Manganese incorporated on the hafnium sublattice (MnHf) in HZO (HfZrO₄) in P-1 (ordered phase of the alloy) was studied in DD-RSH-CAM (remark: the carriers may be the host's own; a charge may not be stable; a further charge may be stable; this method missed its lab check), where its most positive thermodynamically stable charge state equals 3 e. Within r2SCAN with HSE06 band edges, platinum incorporated on the zinc sublattice (PtZn) in Zn₄SeS₃ in P-43m (ordered phase of the alloy) (remark: a further charge may be stable) is found to have a most positive thermodynamically stable charge state of 1 e and a minimum stable charge q_min of -2 e. Within DD-RSH-CAM, lithium incorporated on the arsenic sublattice (LiAs) in monoclinic arsenic tritelluride (Wyckoff letter i, multiplicity 4, bonded to 3 Te, mean bond length 2.67 Å) (remark: a further charge may be stable; this method missed its lab check) is found to have a most positive thermodynamically stable charge state of 0.00 e and a minimum stable charge q_min of -2 e. Within DFT-HSE06, lithium incorporated on the cadmium sublattice (LiCd) in Mg₃CdTe₄ in P-43m (ordered phase of the alloy) (remark: a lower state may be missing; a further charge may be stable; not checked against measurements) is found to have a most positive thermodynamically stable charge state of 1 e and a minimum stable charge q_min of -1 e. Within DFT-HSE06, hydrogen incorporated on the antimony sublattice (HSb) in Al₄Sb₃As in P-43m (ordered phase of the alloy) (remark: a further charge may be stable) is found to have a most positive thermodynamically stable charge state of 2 e. Within r2SCAN with HSE06 band edges, chlorine at an interstitial site (Clᵢ) in ferroelectric LN in R3c (remark: a lower state may be missing; the guest may have taken a host atom's site; a further charge may be stable) is found to have a most positive thermodynamically stable charge state of 5 e. Within r2SCAN with HSE06 band edges, argon at an interstitial site (Arᵢ) in wurtzite beryllia in P6₃mc (remark: the carriers may be the host's own; a lower state may be missing; a further charge may be stable; the guest may have taken a host atom's site) is found to have a most positive thermodynamically stable charge state of 2 e. Palladium incorporated on the aluminum sublattice (PdAl) in Ga₃AlP₄ in P-43m (ordered phase of the alloy) was studied in DFT-HSE06, where its most positive thermodynamically stable charge state equals 1 e. Within r2SCAN+rVV10 with HSE06 band edges, bromine incorporated on the tellurium sublattice (BrTe) in 2H-molybdenum ditelluride (remark: this method missed its lab check) is found to have a most positive thermodynamically stable charge state of 1 e and a minimum stable charge q_min of 0.00 e. Within DFT-HSE06, strontium incorporated on the magnesium sublattice (SrMg) in MgZn₃Se₄ in P-43m (ordered phase of the alloy) (remark: a charge may not be stable; a further charge may be stable) is found to have a most positive thermodynamically stable charge state of 2 e and a minimum stable charge q_min of 0.00 e. Cobalt at an interstitial site (Coᵢ) in ceria (cerium dioxide) was studied in DFT-HSE06 (remark: a lower state may be missing; a further charge may be stable; this method missed its lab check), where its most positive thermodynamically stable charge state equals 4 e and its minimum stable charge q_min equals 0.00 e. Iodine incorporated on the selenium sublattice (ISe) in wurtzite cadmium selenide was studied in DFT-HSE06 (remark: this method missed its lab check), where its most positive thermodynamically stable charge state equals 1 e and its minimum stable charge q_min equals 0.00 e. Within DFT-HSE06, bismuth incorporated on the selenium sublattice (BiSe) in rock-salt lead(II) selenide in Fm-3m (remark: this method missed its lab check) is found to have a most positive thermodynamically stable charge state of 0.00 e and a minimum stable charge q_min of -1 e. Within DFT-HSE06, tantalum at an interstitial site (Taᵢ) in MgZn₇Se₈ in F-43m (ordered phase of the alloy) (remark: a lower state may be missing; a further charge may be stable; this method missed its lab check) is found to have a most positive thermodynamically stable charge state of 3 e and a minimum stable charge q_min of 0.00 e. Within DFT-HSE06, sodium at an interstitial site (Naᵢ) in Ga₇AlAs₈ in F-43m (ordered phase of the alloy) (remark: a lower state may be missing; this method missed its lab check) is found to have a most positive thermodynamically stable charge state of 1 e and a minimum stable charge q_min of 0.00 e. Mo on Ga's site in GaAlSb2 in P-4m2 (an ordered alloy) was studied in DFT-HSE06, where its most positive thermodynamically stable charge state equals 1 e and its minimum stable charge q_min equals -1 e. Within r2SCAN+rVV10 with HSE06 band edges, Pt on Sb's site in rhombohedral Sb2Te3 in R-3m (remark: a further charge may be stable; this method missed its lab check) is found to have a most positive thermodynamically stable charge state of 1 e. Hydrogen incorporated on the phosphorus sublattice (HP) in GaAl₃P₄ in P-43m (ordered phase of the alloy) was studied in DD-RSH-CAM, where its most positive thermodynamically stable charge state equals 2 e. Within r2SCAN with HSE06 band edges, iridium incorporated on the gallium sublattice (IrGa) in corundum-type gallium(III) oxide is found to have a most positive thermodynamically stable charge state of 3 e and a minimum stable charge q_min of 0.00 e. Argon at an interstitial site (Arᵢ) in InAl₃As₄ in P-43m (ordered phase of the alloy) was studied in DFT-HSE06 (remark: the carriers may be the host's own; a lower state may be missing; a charge may not be stable; this method missed its lab check), where its most positive thermodynamically stable charge state equals 2 e and its minimum stable charge q_min equals 0.00 e.